Computed values

compound	space group	system	theory	remark	result
BaBi₂O₄	C2/m	Oᵢ	r2SCAN+rVV10 with HSE06 band edges	further charges may be stable	(0/1-) defect level above the top of the valence band 1.93 eV; (0/1-) defect level below the bottom of the conduction band 1.79 eV; (1-/2-) defect level above the top of the valence band 2.04 eV; (1-/2-) defect level below the bottom of the conduction band 1.68 eV
quartz (SiO₂)	P3₂21	Fᵢ–F_{O} center	DFT (r2SCAN)	-	(0/2-) defect level above the top of the valence band 6.18 eV
monoclinic HfO₂	P2₁/c	Fᵢ–Sc_{Hf} center	DFT (r2SCAN)	the host may rearrange around Sc_Hf–F_i(-1); Sc_Hf–F_i can rearrange into a lower defect	(1-/2-) defect level above the top of the valence band 0.93 eV
wurtzite AlN	P6₃mc	Sc_{Al}–Hf_{Al} center	PBE0	-	(1+/0) defect level above the top of the valence band 4.81 eV; (0/1-) defect level above the top of the valence band 5.58 eV
4H-SiC	P6₃mc	Nᵢ	DD-RSH-CAM	-	(2+/1+) defect level above the top of the valence band 0.29 eV; (2+/1+) defect level below the bottom of the conduction band 3.07 eV; (1+/0) defect level above the top of the valence band 1.08 eV; (1+/0) defect level below the bottom of the conduction band 2.28 eV; (0/1-) defect level above the top of the valence band 2.31 eV; (0/1-) defect level below the bottom of the conduction band 1.05 eV
AlSiSe₃	P3̄1m	Sb_{Se}	r2SCAN+rVV10 with HSE06 band edges	-	(1+/0) defect level above the top of the valence band 1.13 eV; (1+/0) defect level below the bottom of the conduction band 1.38 eV; (0/1-) defect level above the top of the valence band 1.53 eV; (0/1-) defect level below the bottom of the conduction band 0.98 eV
Cu₂HfTe₂Se	C2/m	N_{Se}	r2SCAN with HSE06 band edges	-	(0/1-) defect level above the top of the valence band 0.02 eV; (0/1-) defect level below the bottom of the conduction band 0.86 eV
Zn2GaPN4	I-4	N on Ga's site	hybrid DFT (HSE06)	-	(1-/2-) defect level above the top of the valence band 3.64 eV; (1-/2-) defect level below the bottom of the conduction band 0.24 eV
Zn₄SeS₃	P4̄3m	Seᵢ	r2SCAN with HSE06 band edges	-	(2+/1+) defect level above the top of the valence band 0.22 eV; (2+/1+) defect level below the bottom of the conduction band 2.81 eV; (1+/0) defect level above the top of the valence band 0.63 eV; (1+/0) defect level below the bottom of the conduction band 2.40 eV
Bi₂TeO₆	P2₁/c	V_{Bi}	r2SCAN with HSE06 band edges	-	(2-/3-) defect level above the top of the valence band 2.05 eV; (2-/3-) defect level below the bottom of the conduction band 2.86 eV
rock-salt SrO	Fm3̄m	C_{O}	DD-RSH-CAM	further charges may be stable	(4+/0) defect level above the top of the valence band 3.18 eV; (4+/0) defect level below the bottom of the conduction band 3.21 eV; (0/1-) defect level above the top of the valence band 4.58 eV; (0/1-) defect level below the bottom of the conduction band 1.81 eV; (1-/2-) defect level above the top of the valence band 5.55 eV; (1-/2-) defect level below the bottom of the conduction band 0.84 eV
Ba2CaC6O6N6	R-3	Ca vacancy	r2SCAN with HSE06 band edges	further charges may be stable	(1-/2-) defect level above the top of the valence band 1.76 eV; (1-/2-) defect level below the bottom of the conduction band 4.27 eV
Mg₃ZnO₄	Pm3̄m	N_{O}, 3d site at (0.5, 0, 0)	hybrid DFT (HSE06)	-	(0/1-) defect level above the top of the valence band 1.30 eV; (0/1-) defect level below the bottom of the conduction band 2.90 eV
ZnBe3Se4	P-43m	Fe on Zn's site	hybrid DFT (HSE06)	-	(1+/0) defect level above the top of the valence band 0.36 eV; (1+/0) defect level below the bottom of the conduction band 3.20 eV; (0/1-) defect level above the top of the valence band 2.82 eV; (0/1-) defect level below the bottom of the conduction band 0.73 eV
HgZn2S3	Fdd2	S vacancy, site 16b at 0.02 0.42 0.62	hybrid DFT (HSE06)	further charges may be stable	(2+/0) defect level above the top of the valence band 0.97 eV; (2+/0) defect level below the bottom of the conduction band 1.14 eV
TaRuSb	F4̄3m	Sn_{Sb}	hybrid DFT (HSE06)	-	(0/1-) defect level above the top of the valence band 0.01 eV; (0/1-) defect level below the bottom of the conduction band 1.28 eV
Zn₂Te₃O₈	C2/c	Oᵢ	r2SCAN with HSE06 band edges	further charges may be stable	(0/2-) defect level above the top of the valence band 2.61 eV; (0/2-) defect level below the bottom of the conduction band 2.14 eV
ZnMo₂O₇	P2₁	Cl_{O}, 2a site at (0.25, 0.79, 0.41)	r2SCAN with HSE06 band edges	-	(1+/0) defect level above the top of the valence band 3.37 eV; (1+/0) defect level below the bottom of the conduction band 1.49 eV; (0/1-) defect level above the top of the valence band 4.50 eV; (0/1-) defect level below the bottom of the conduction band 0.35 eV
hexagonal WSi₂	-	Sb_{Si}	r2SCAN with HSE06 band edges	-	(1+/0) defect level above the top of the valence band 0.44 eV; (1+/0) defect level below the bottom of the conduction band 0.00 eV
ZnAlSbTe	R3m	V_{Sb}	hybrid DFT (HSE06)	further charges may be stable	(3+/1+) defect level above the top of the valence band 0.18 eV; (3+/1+) defect level below the bottom of the conduction band 1.87 eV; (1+/1-) defect level above the top of the valence band 0.82 eV; (1+/1-) defect level below the bottom of the conduction band 1.23 eV; (1-/3-) defect level above the top of the valence band 1.47 eV; (1-/3-) defect level below the bottom of the conduction band 0.58 eV
La3Mo4O16F	P-1	Nb on Mo's site, site 2i at 0.31 0.09 0.01	r2SCAN with HSE06 band edges	further charges may be stable	(0/1-) defect level above the top of the valence band 1.27 eV; (0/1-) defect level below the bottom of the conduction band 3.82 eV
α-quartz GeO₂	P3₁21	F_{O}–Al_{Ge} center	hybrid DFT (HSE06)	Al_Ge–F_O(-2) is lower with its parts further apart	(0/2-) defect level above the top of the valence band 5.45 eV; (0/2-) defect level below the bottom of the conduction band 0.02 eV
Ca5Al2Sb6	Pbam	Ge on Sb's site, site 4h at 0.02 0.4 0.5	r2SCAN+rVV10 with HSE06 band edges	further charges may be stable	(0/1-) defect level above the top of the valence band 0.24 eV; (0/1-) defect level below the bottom of the conduction band 0.39 eV
hexagonal La2O3	P-3m1	Ta on La's site	r2SCAN with HSE06 band edges	further charges may be stable	(2-/3-) defect level above the top of the valence band 4.74 eV; (2-/3-) defect level below the bottom of the conduction band 0.54 eV; (3-/4-) defect level above the top of the valence band 4.81 eV; (3-/4-) defect level below the bottom of the conduction band 0.48 eV
karrooite (MgTi₂O₅)	-	V_{Ti}	r2SCAN with HSE06 band edges	further charges may be stable	(1-/2-) defect level above the top of the valence band 2.21 eV; (1-/2-) defect level below the bottom of the conduction band 2.27 eV; (2-/3-) defect level above the top of the valence band 2.46 eV; (2-/3-) defect level below the bottom of the conduction band 2.02 eV; (3-/4-) defect level above the top of the valence band 2.64 eV; (3-/4-) defect level below the bottom of the conduction band 1.84 eV
Pd(IO₃)₂	Pbca	V_{O}, direct coordinates 0.18 -0.01 0.45, Wyckoff symbol 8c	r2SCAN+rVV10 with HSE06 band edges	-	(0/1-) defect level above the top of the valence band 2.04 eV; (0/1-) defect level below the bottom of the conduction band 0.81 eV
Mg₃TeSe₂	Cc	Hᵢ	hybrid DFT (HSE06)	-	(1+/1-) defect level above the top of the valence band 1.55 eV; (1+/1-) defect level below the bottom of the conduction band 1.70 eV
HfZrO4	Pc	La on Hf's site next to W on Hf's site, an ordered alloy	DFT (r2SCAN)	some electrons of La_Hf–W_Hf(-4) may be the host's own; some electrons of La_Hf–W_Hf(-5) may be the host's own; La_Hf–W_Hf(-5) may not be converged	(4-/5-) defect level above the top of the valence band 4.47 eV
BaSi(PO₄)₂	C2/m	Siᵢ	r2SCAN with HSE06 band edges	-	(4+/2+) defect level above the top of the valence band 2.51 eV; (4+/2+) defect level below the bottom of the conduction band 4.89 eV; (2+/0) defect level above the top of the valence band 3.53 eV; (2+/0) defect level below the bottom of the conduction band 3.87 eV; (0/1-) defect level above the top of the valence band 5.65 eV; (0/1-) defect level below the bottom of the conduction band 1.74 eV
BiAuO3	Pnma	O vacancy, site 8d at 0.12 0.55 0.69	DD-RSH-CAM	further charges may be stable	(1+/0) defect level above the top of the valence band 1.34 eV; (1+/0) defect level below the bottom of the conduction band 1.13 eV
Ba₂ZnBi₂	Ibam	Zn_{Bi}	r2SCAN+rVV10 with HSE06 band edges	-	(1+/0) defect level above the top of the valence band 0.26 eV; (1+/0) defect level below the bottom of the conduction band 0.29 eV; (0/1-) defect level above the top of the valence band 0.40 eV; (0/1-) defect level below the bottom of the conduction band 0.15 eV
KSi₂P₃	C2/c	Si_{P}, Wyckoff position 8f (0.13, 0.19, 0.32)	hybrid DFT (HSE06)	-	(1+/0) defect level above the top of the valence band 0.29 eV; (1+/0) defect level below the bottom of the conduction band 1.39 eV; (0/1-) defect level above the top of the valence band 0.99 eV; (0/1-) defect level below the bottom of the conduction band 0.69 eV